DFT results

| Compound | Symmetry | Functional | Remark | ΔE_mix vs. C2/m HfTi₃O₈ and C2/m HfZr₃O₈ [meV/atom] |
|---|---|---|---|---|
| HfO₈TiZr₂ | P1̄ | PBE0 | doubtful: it includes the strain energy of another functional's geometry | 13.62 |